Computed values

The reaction Ru(EtCp)2 → C14H17Ru* + H* (by C-H scission; Ru(EtCp)2 = bis(ethylcyclopentadienyl)ruthenium) at a full inhibitor layer of CF3C2H4SH (bound by CF3C2H4SH → C3H4SF3* + ½ H2; 5.7 per nm²), less one molecule per cell, on Ru (0001), bare (1.57 nm² supercell, gas pressure 10 Pa) was studied in transition-state theory on optB88-vdW//r²SCAN+rVV10 (remark: not checked against measurements; assumes that the H is carried off; the reference layer relaxed to a lower form; with estimated vibrations), where its log10 of the net rate per site in s⁻¹, ignoring competing reactions (150 °C) equals -9.8, its log10 of the net rate per site in s⁻¹, ignoring competing reactions (250 °C) equals -8.2 and its log10 of the net rate per site in s⁻¹, ignoring competing reactions (350 °C) equals -7.1.
The reaction O-H* + GaMe3 → O-GaMe2* + CH4 (GaMe3 = trimethylgallium) at a full inhibitor layer of (dimethylamino)trimethylsilane (bound by SiMe3(NMe2) + H* → SiC3H9* + C2H7N; 2.5 per nm²), less one molecule per cell, on amorphous HfO₂ with 6.7 OH/nm² (1.19 nm² supercell, gas pressure 10 Pa) was studied in transition-state theory on r²SCAN+rVV10 (remark: not checked against measurements; one patch of a glass that a learned potential made; with estimated vibrations), where its log10 of the net rate per site in s⁻¹, ignoring competing reactions (150 °C) equals 4.4, its log10 of the net rate per site in s⁻¹, ignoring competing reactions (250 °C) equals 4.3 and its log10 of the net rate per site in s⁻¹, ignoring competing reactions (350 °C) equals 3.8.